[HSE06 on r2SCAN geometries] amorphous oxide with a metal composition of In:Ga:Zn = 2:1:2, O atom (bonded to 1 In and 2 Ga; 2.26 Å from the defect) at interstitial H (charge -1; as a hydroxyl; nearest metals Ga at 2.3 Å, Ga at 2.5 Å, Ga at 2.6 Å, Zn at 2.6 Å and In at 2.6 Å) (remark: such values missed their lab check; a learned potential made the glass; metals trap two of the electrons, and in HSE06 such forms are almost never as stable as charge +1; includes a lasting rearrangement of the glass): ¹⁷O C_Q = 6.34 MHz